Task: estimate the MACE-MPA-0+D3(BJ) (machine-learned potential) result for Pb substituting for Al in chalcopyrite AgAlS₂ (I4̄2d) (site fraction 1/8).
Answer: substitution energy 2.83 eV

Task: estimate the SCAN+rVV10 result for Pd₆AlIn (Fm3̄m).
Answer: DOS within ~0.4 eV of EF 0.719 states/eV per atom

Q: What does r2SCAN give for S substituting for N (site 2 of 4) in In₃N₂P (P1) (site fraction 1/16)?
A: The lattice parameter a is 3.777 angstrom, the b lattice parameter is 6.203 angstrom, the c lattice constant is 9.957 angstrom, the mean dopant–neighbour distance over the 4 closest atoms is 2.565 angstrom and the atomic volume change ΔΩ/Ω0 is 2.530 %.

Q: What does LDA give for a neutral vacancy on the Al sublattice in Zr₃PdNiCuAl₃ (P6̄) (pure-element reservoirs, 27-atom supercell) (remark: doubtful: it includes the strain energy of another functional's geometry)?
A: The formation energy is 3.32 eV.